First-principles data

| Formula | Symmetry | Functional | Result |
|---|---|---|---|
| BaSn2Sb2 | #139 | r²SCAN+rVV10 | reflectance (450 nm) 55 %; reflectance (550 nm) 53 %; reflectance (633 nm) 55 %; reflectance (650 nm) 54 % |
| CaMg6Ni6 | Immm | r2SCAN | width of hyperbolic range 0.00 eV; mean interband ε2 from 800 to 2500 nm 35 |